DFT results

Compound; System; Functional; Remark; ⁶⁹Ga isotropic hyperfine coupling [MHz]; Ga-69 dipolar hyperfine constant A_dip (A∥ = A_iso + 2A_dip) [MHz]
wurtzite gallium mononitride; missing gallium atom, charge 0, spin 3/2, about C3v symmetry, nucleus: Ga with 4 N at 1.92 to 1.96 Å, 1.92 Å from the atom with the most spin, mean of 6 alike; r²SCAN on HSE06 geometries; "the isotropic part lacks core polarization; in a test radical the isotropic part was over 25% off the all-electron value"; -31.9; -0.37